Computed values

cubic AlOsMoLi [F-43m], In on the Al site (InAl), on 1 of 8 sublattice sites
functional: DFT (r2SCAN)
lattice constant a: 6.066 angstrom
avg. dopant–NN distance (8 neighbors): 2.672 angstrom
ΔV/V (per-atom volumes): 1.334 %

orthorhombic SnPd2Ba5 [Fmmm]
functional: DFT (r2SCAN)
lattice constant a: 12.30 angstrom
lattice parameter b: 12.36 angstrom
c-axis lattice parameter: 16.01 angstrom

monoclinic Nb2PbLi5O8 [P2], pair in the far arrangement
functional: DFT (r2SCAN)
lattice constant a: 6.178 angstrom
lattice parameter b: 6.877 angstrom
c-axis lattice parameter: 8.572 angstrom
shortest Pb···Pb pair distance d_min: 5.117 angstrom

orthorhombic CoNaF3 [Cmcm], O on the F site (OF) (site 1 of 2), on 1 of 18 sublattice sites
functional: hybrid DFT (HSE06)
lattice constant a: 3.079 angstrom
lattice parameter b: 10.18 angstrom
c-axis lattice parameter: 7.377 angstrom
avg. dopant–NN distance (2 neighbors): 1.827 angstrom